Relaxed structures from a DFT study of Al on Y's site in Y2O3 (Ia-3)

They can include metastable forms, forms that only their symmetry keeps from distorting, and reference structures, such as a clean host or a free molecule. Many lattices were held, and may come from another functional. Learned potentials proposed many of the starting structures, and made any amorphous part.

A supercell with the defect (1 Al, 48 O and 31 Y atoms, charge +2, net moment 2 μB), relaxed in r2SCAN:
80
Lattice="0 10.6089 0 0 0 -10.6089 -10.6089 0 0" pbc="T T T"
Y -0.016 0.01 -10.602
Y -2.668 2.315 -10.603
Y -10.597 5.302 -10.596
Y -7.922 8.272 -10.568
O -6.837 1.377 -9.571
O -3.81 3.929 -9.557
O -1.48 9.258 -9.588
O -9.099 6.679 -9.548
O -9.545 3.773 -9.26
O -6.335 9.118 -9.253
O -1.03 1.489 -9.238
O -4.254 6.807 -9.235
O -3.946 1.038 -9.129
O -6.69 4.248 -9.146
O -1.367 6.363 -9.124
O -9.227 9.585 -9.135
Y -5.298 2.658 -8.294
Y -10.599 7.961 -8.302
Y -7.618 0 -7.957
Y -8.284 5.304 -7.957
Y -2.979 5.305 -7.957
Y -2.321 10.608 -7.957
Y -10.599 2.647 -7.612
Y -5.298 7.95 -7.619
O -9.226 1.025 -6.779
O -1.367 4.245 -6.79
O -6.69 6.36 -6.768
O -3.946 9.571 -6.784
O -6.336 1.489 -6.661
O -4.254 3.803 -6.68
O -9.545 6.837 -6.654
O -1.03 9.117 -6.675
O -9.1 3.929 -6.366
O -3.81 6.68 -6.356
O -1.48 1.35 -6.327
O -6.836 9.232 -6.344
Y -7.923 2.336 -5.346
Y -2.665 2.972 -5.307
Y -10.598 5.306 -5.319
Y -5.285 5.297 -5.301
Y -7.909 7.62 -5.279
Y -2.668 8.293 -5.309
Y -5.333 10.576 -5.291
Y -0.015 10.599 -5.311
O -3.881 1.365 -4.255
O -6.789 3.913 -4.259
O -1.497 6.662 -4.265
O -9.74 1.736 -4.078
O -1.021 3.776 -3.923
O -6.341 6.781 -3.925
O -4.272 9.111 -3.922
O -3.917 4.235 -3.795
O -9.223 6.401 -3.819
O -8.949 9.52 -3.82
O -1.375 9.561 -3.831
O -6.877 0.972 -3.709
Y -5.33 2.646 -2.985
Y -0.027 7.946 -3.031
Y -3.009 0 -2.652
Y -7.616 5.304 -2.653
Y -2.327 5.304 -2.652
Al -7.994 10.608 -2.655
Y -0.028 2.661 -2.276
Y -5.331 7.963 -2.32
O -6.878 9.637 -1.597
O -1.375 1.046 -1.473
O -8.95 1.082 -1.489
O -9.223 4.205 -1.488
O -3.917 6.374 -1.511
O -4.272 1.499 -1.383
O -6.341 3.828 -1.38
O -1.019 6.831 -1.382
O -9.743 8.87 -1.225
O -1.498 3.945 -1.041
O -6.789 6.696 -1.048
O -3.882 9.244 -1.049
Y -5.333 0.033 -0.013
Y -7.909 2.99 -0.025
Y -5.284 5.312 -0.004
Y -2.665 7.637 0.001

A supercell with the defect (1 Al, 48 O and 31 Y atoms, charge +2, net moment 2 μB), relaxed in HSE06:
80
Lattice="0 10.6089 0 0 0 -10.6089 -10.6089 0 0" pbc="T T T"
Y -0.021 0.025 -10.589
Y -2.671 2.313 -10.602
Y -10.598 5.308 -10.597
Y -7.904 8.268 -10.553
O -6.83 1.379 -9.568
O -3.813 3.928 -9.555
O -1.474 9.258 -9.585
O -9.098 6.681 -9.548
O -9.544 3.776 -9.257
O -6.333 9.121 -9.251
O -1.031 1.489 -9.236
O -4.249 6.804 -9.235
O -3.943 1.04 -9.132
O -6.688 4.248 -9.148
O -1.366 6.366 -9.127
O -9.221 9.582 -9.14
Y -5.294 2.661 -8.298
Y -10.596 7.959 -8.306
Y -7.614 0 -7.957
Y -2.32 -0.001 -7.957
Y -8.287 5.304 -7.957
Y -2.98 5.304 -7.957
Y -10.597 2.649 -7.608
Y -5.294 7.947 -7.616
O -9.221 1.027 -6.774
O -1.366 4.242 -6.787
O -6.688 6.36 -6.766
O -3.943 9.568 -6.782
O -6.333 1.487 -6.664
O -4.25 3.804 -6.68
O -9.545 6.832 -6.657
O -1.032 9.119 -6.678
O -9.099 3.927 -6.366
O -3.813 6.68 -6.359
O -1.474 1.349 -6.329
O -6.83 9.229 -6.346
Y -7.904 2.34 -5.361
Y -2.661 2.976 -5.3
Y -10.598 5.3 -5.317
Y -5.279 5.296 -5.3
Y -7.903 7.609 -5.286
Y -2.671 8.295 -5.311
Y -5.331 10.571 -5.293
Y -0.021 10.583 -5.325
O -3.889 1.364 -4.253
O -6.783 3.913 -4.259
O -1.493 6.665 -4.268
O -9.77 1.772 -4.102
O -1.022 3.778 -3.917
O -6.343 6.776 -3.925
O -4.271 9.112 -3.923
O -3.918 4.235 -3.797
O -9.221 6.401 -3.825
O -8.978 9.533 -3.811
O -1.381 9.559 -3.842
O -6.893 0.983 -3.713
Y -5.328 2.651 -2.987
Y -0.038 7.936 -3.049
Al -8.002 0 -2.653
Y -3.014 0 -2.653
Y -7.612 5.304 -2.652
Y -2.32 5.304 -2.652
Y -0.038 2.672 -2.256
Y -5.329 7.957 -2.319
O -6.893 9.625 -1.593
O -1.382 1.048 -1.464
O -8.979 1.073 -1.495
O -9.221 4.207 -1.481
O -3.918 6.374 -1.508
O -4.271 1.497 -1.382
O -6.343 3.832 -1.381
O -1.022 6.83 -1.388
O -9.771 8.836 -1.202
O -3.889 9.244 -1.053
O -1.493 3.943 -1.036
O -6.783 6.695 -1.046
Y -5.331 0.037 -0.012
Y -7.903 3 -0.019
Y -5.279 5.312 -0.005
Y -2.661 7.632 -0.005

A supercell with the defect (1 Al, 48 O and 31 Y atoms, charge +2, net moment 2 μB), relaxed in PBEsol:
80
Lattice="0 10.6089 0 0 0 -10.6089 -10.6089 0 0" pbc="T T T"
Y -2.659 2.307 -10.605
Y -10.602 5.295 -10.598
Y -2.667 7.624 -10.605
Y -7.946 8.286 -10.587
O -6.825 1.379 -9.567
O -3.82 3.925 -9.557
O -1.479 9.247 -9.585
O -9.113 6.68 -9.548
O -9.543 3.784 -9.255
O -6.347 9.126 -9.252
O -1.032 1.477 -9.239
O -4.256 6.798 -9.232
O -3.942 1.04 -9.132
O -6.693 4.245 -9.147
O -1.375 6.359 -9.128
O -9.232 9.576 -9.134
Y -5.301 2.652 -8.297
Y -10.605 7.957 -8.305
Y -7.614 -0.001 -7.956
Y -8.298 5.303 -7.959
Y -2.99 5.303 -7.958
Y -2.309 10.606 -7.958
Y -10.603 2.649 -7.61
Y -5.299 7.952 -7.616
O -9.231 1.026 -6.785
O -1.376 4.245 -6.784
O -6.694 6.362 -6.765
O -3.944 9.567 -6.78
O -6.348 1.479 -6.66
O -4.257 3.807 -6.682
O -9.546 6.823 -6.66
O -1.033 9.128 -6.676
O -9.115 3.93 -6.368
O -3.819 6.682 -6.358
O -1.48 1.359 -6.332
O -6.828 9.227 -6.344
Y -0.019 0.021 -5.295
Y -7.951 2.325 -5.328
Y -2.669 2.98 -5.312
Y -10.602 5.313 -5.319
Y -5.291 5.295 -5.302
Y -7.91 7.608 -5.285
Y -2.658 8.299 -5.307
Y -5.331 10.578 -5.292
O -3.881 1.368 -4.252
O -6.786 3.909 -4.252
O -1.491 6.666 -4.253
O -9.708 1.696 -4.062
O -1.043 3.796 -3.922
O -6.344 6.775 -3.926
O -4.26 9.117 -3.922
O -3.922 4.235 -3.804
O -9.222 6.407 -3.821
O -8.927 9.493 -3.842
O -1.365 9.555 -3.826
O -6.857 0.97 -3.71
Y -5.33 2.643 -2.987
Y -0.015 7.951 -2.994
Y -3.012 -0.001 -2.653
Y -7.611 5.303 -2.653
Al -8.006 0.001 -2.644
Y -2.326 5.304 -2.65
Y -0.011 2.653 -2.305
Y -5.329 7.966 -2.319
O -6.847 9.642 -1.593
O -8.926 1.123 -1.454
O -1.366 1.05 -1.479
O -9.221 4.202 -1.485
O -3.923 6.371 -1.503
O -4.26 1.49 -1.383
O -6.344 3.833 -1.379
O -1.04 6.808 -1.381
O -9.681 8.939 -1.262
O -1.491 3.939 -1.051
O -6.784 6.701 -1.054
O -3.878 9.238 -1.053
Y -5.326 0.029 -0.01
Y -7.911 2.996 -0.021
Y -5.291 5.31 -0.001
Y -0.017 10.589 -0.011

A supercell with the defect (1 Al, 48 O and 31 Y atoms, charge +2, net moment 2 μB), relaxed in RPBE:
80
Lattice="0 10.6089 0 0 0 -10.6089 -10.6089 0 0" pbc="T T T"
Y -2.66 2.313 -10.604
Y -10.6 5.295 -10.595
Y -2.668 7.634 -10.603
Y -7.94 8.279 -10.584
O -6.842 1.371 -9.575
O -3.806 3.929 -9.563
O -9.098 6.673 -9.553
O -1.488 9.255 -9.593
O -9.551 3.763 -9.265
O -6.336 9.113 -9.257
O -1.023 1.492 -9.244
O -4.263 6.81 -9.236
O -3.947 1.032 -9.121
O -6.69 4.248 -9.136
O -1.368 6.354 -9.115
O -9.233 9.585 -9.124
Y -5.302 2.652 -8.292
Y -10.602 7.959 -8.3
Y -7.619 -0.001 -7.956
Y -8.287 5.303 -7.959
Y -2.983 5.303 -7.958
Y -2.316 10.606 -7.958
Y -10.601 2.647 -7.615
Y -5.3 7.952 -7.62
O -9.233 1.018 -6.794
O -1.37 4.25 -6.797
O -6.691 6.359 -6.776
O -3.949 9.575 -6.792
O -6.338 1.493 -6.656
O -4.264 3.795 -6.678
O -1.025 9.113 -6.67
O -9.553 6.844 -6.65
O -9.099 3.936 -6.363
O -3.806 6.678 -6.351
O -1.49 1.35 -6.324
O -6.845 9.236 -6.336
Y -0.011 0.009 -5.299
Y -7.944 2.332 -5.331
Y -2.67 2.97 -5.314
Y -10.6 5.314 -5.321
Y -5.292 5.298 -5.302
Y -7.917 7.624 -5.276
Y -2.66 8.293 -5.308
Y -5.333 10.578 -5.29
O -3.869 1.363 -4.259
O -6.798 3.916 -4.259
O -1.504 6.661 -4.261
O -9.716 1.707 -4.065
O -1.032 3.78 -3.928
O -6.339 6.79 -3.93
O -4.267 9.104 -3.925
O -8.913 9.497 -3.85
O -3.925 4.24 -3.791
O -9.228 6.4 -3.807
O -1.36 9.563 -3.815
O -6.855 0.971 -3.701
Y -5.332 2.642 -2.984
Y -0.018 7.951 -2.998
Y -3.003 -0.001 -2.653
Y -7.618 5.303 -2.653
Al -8 0.002 -2.646
Y -2.334 5.304 -2.65
Y -0.014 2.653 -2.301
Y -5.331 7.967 -2.322
O -6.847 9.642 -1.603
O -1.361 1.042 -1.489
O -9.227 4.21 -1.499
O -3.926 6.366 -1.516
O -8.911 1.119 -1.447
O -4.267 1.503 -1.38
O -6.339 3.818 -1.375
O -1.031 6.825 -1.375
O -9.691 8.925 -1.258
O -1.503 3.944 -1.044
O -6.796 6.694 -1.046
O -3.867 9.244 -1.046
Y -5.328 0.029 -0.013
Y -7.918 2.98 -0.03
Y -5.292 5.308 -0.001
Y -0.009 10.601 -0.007
